formula & system & functional & remark & result \\
\hline
the aqueous cleavage of the Si-N bond of SiH(OH)2-NHSiH3 (a cluster model of silicon nitride) by F⁻ with NH4⁺ & 3 further explicit waters, etchant at 1 mol/L, its parts already together, associative path & ωB97M-V/C-PCM//B3LYP-D4 & this method missed its lab check; ωB97M-V's Si-N barriers are far below those from measured etch rates & Gibbs energy barrier at 25 °C (largest rise from the reactants or any minimum reached first) 52.0 kJ/mol; log10 of the Eyring rate per bond in s⁻¹ (25 °C, 1 mol/L of preassociated etchant) 3.7 \\
aqueous etch step in which acetic acid breaks the Ta-O bond of the Ta₂O₅ model cluster TaO(OH)₂-OTaO(OH)₂ & 3 additional explicit water molecules, 1 M etchant, alternative to the lowest pathway found, incoming group binds to the metal first & ωB97M-V/C-PCM//B3LYP-D4 & this method missed its lab check; the metal has fewer neighbors than in many solids, so may react far more easily than its film; the metal may hold too few waters; ωB97M-V's barriers on metals are below measured ones; forms with a further bridge, which can be much lower, were left out & Gibbs energy barrier at 25 °C (largest rise from the reactants or any minimum reached first) 68.9 kJ/mol \\
hydrolytic cleavage of the molybdenum–oxygen bond of the MoO₃ model compound MoO₂(OH)-OMoO₂OH by H2O in an aqueous medium & without additional explicit water molecules, etchant 1 mol L⁻¹, hydrolysis route & ωB97M-V/C-PCM//B3LYP-D4 & this method missed its lab check; the metal has fewer neighbors than in many solids, so may react far more easily than its film; the metal may hold too few waters; ωB97M-V's barriers on metals are below measured ones; forms with a further bridge, which can be much lower, were left out & Gibbs energy barrier at 25 °C (largest rise from the reactants or any minimum reached first) 47.1 kJ/mol; log10 of the Eyring rate per bond in s⁻¹ (25 °C, in pure water) 4.5 \\
Si–O bond cleavage in the borosilicate glass cluster model Si(OH)₃–OB(OH)₃⁻ by aqueous H₂PO₄⁻ & 3 additional explicit water molecules, 1 M etchant, associative pathway, not the lowest path found & ωB97M-V/C-PCM//B3LYP-D4 & this method missed its lab check; continuum solvation is poor at so high a charge & Gibbs energy barrier at 25 °C (largest rise from the reactants or any minimum reached first) 61.4 kJ/mol \\
solution-phase oxidation by HO₂⁻ of the Si–Ge linkage in SiF₃–Ge(SiH₃)₃ (a cluster mimicking SiGe, with water as solvent) & 3 additional explicit water molecules, 1 M etchant, stepwise oxidation & r²SCAN-D4/SMD//B3LYP-D4 & this method missed its lab check; ωB97M-V's barriers for Ge and SiGe are far above those from measured etch rates & Gibbs energy barrier at 25 °C (largest rise from the reactants or any minimum reached first) 18.1 kJ/mol; log10 of the Eyring rate per bond in s⁻¹ (25 °C, 1 mol/L of etchant) 9.6 \\
the aqueous cleavage of the Si-O bond of SiF3-OSi(OH)3 (a cluster model of SiO2) by water & 2 further explicit waters, in pure water, associative path & DLPNO-CCSD(T)/CBS//B3LYP-D4 plus ωB97M-V/SMD solvation & this method missed its lab check & Gibbs energy barrier at 25 °C (largest rise from the reactants or any minimum reached first) 44.4 kJ/mol; log10 of the Eyring rate per bond in s⁻¹ (25 °C, in pure water) 5.0 \\
OH⁻/N(CH₃)₄⁺ etching of the Ge-H bond of the GeH₂(GeH₃)-H cluster (model for Ge) in water & direct reaction with 1 M pre-associated etchant without forming an adduct, 3 extra explicit solvent waters & ωB97M-V/C-PCM//B3LYP-D4 & this method missed its lab check; rough, as its top isn't a saddle; ωB97M-V's barriers for Ge and SiGe are far above those from measured etch rates & Gibbs energy barrier at 25 °C (largest rise from the reactants or any minimum reached first) 118.4 kJ/mol; log10 of the Eyring rate per bond in s⁻¹ (25 °C, 1 mol/L of preassociated etchant) -7.9 \\
breaking of the Al-O bond in a cluster model of Al₂O₃, Al(OH)F(H₂O)-OAl(OH)₂(H₂O), on reaction with HF in the aqueous phase & explicit solvation by 3 further H2O, 1 mol dm⁻³ etchant, mechanism in which the metal first coordinates the new ligand & LC-ωPBE-D3(BJ)/SMD//B3LYP-D4 & this method missed its lab check; the metal has fewer neighbors than in many solids, so may react far more easily than its film; the metal may hold too few waters; ωB97M-V's barriers on metals are below measured ones; forms with a further bridge, which can be much lower, were left out & Gibbs energy barrier at 25 °C (largest rise from the reactants or any minimum reached first) 51.2 kJ/mol; log10 of the Eyring rate per bond in s⁻¹ (25 °C, 1 mol/L of etchant) 3.8 \\